crystal, symmetry, case, method, result, measured
hcp Al, P63/mmc, "(0001) surface, 4.7 Å film", EAM (force field), surface energy 0.84 J/m2, "Al (fcc, Fm-3m): mean surface energy 1.169 J/m² (polycrystal, ultrasonic measurement)"
(100)-oriented Co₂HfSi₂ surface, "I4/mmm, #139", d_slab = 5.5 Å, PW91, work function 4.31 eV, -
(110)-oriented CoPd₂Ni₂ surface, "I4mm, #107", d_slab = 3.7 Å, EAM (force field), surface energy 1.76 J/m2, -
ordered Ni₂Ge₀.₂₅Si₀.₇₅, "Pm, #6", -, DFT (r2SCAN), density of states within about 0.4 eV of the Fermi level 0.413 states/eV per atom, -